formula & symmetry & theory & magnetic moment per atom [μ_B/atom] \\
\hline
YNi2CuZn2 & Cmmm, No. 65 & DFT (PBEsol) & 0.00 \\